r²SCAN+rVV10 predicts that the (10-10) surface of Po2Te3 (P3121) has an ionization potential of 4.8 eV.
r²SCAN+rVV10 gives a (10-10)-oriented hexagonal KAl2GeAs surface (P63mc, No. 186) an ionization potential of 3.3 eV.